Computed values

Crystal & Space group & Case & Method & Result \\
\hline
CuPtW & I4mm, No. 107 & - & r2SCAN meta-GGA & electronic DOS in a window of about ±0.2 eV centered on the Fermi energy 0.441 states/eV per atom; ⟨v_F⟩ 4.929 10⁵ m/s \\
IrNb & P4/mmm, No. 123 & - & DFT (PBEsol) & electronic DOS in a window of about ±0.2 eV centered on the Fermi energy 0.805 states/eV per atom; ⟨v_F⟩ 6.273 10⁵ m/s \\
TiB & Pnma & -2.4% biaxial strain in the (010) plane & HSE06 hybrid DFT & electronic DOS in a window of about ±0.2 eV centered on the Fermi energy 0.326 states/eV per atom; strain energy E_s 22.59 meV per atom; mean in-plane stress σ_∥ (positive = tensile) -15.18 GPa \\
Ge2Ga2Te5 & P-3m1, No. 164 & - & rev-vdW-DF2 & electronic DOS in a window of about ±0.2 eV centered on the Fermi energy 0.382 states/eV per atom \\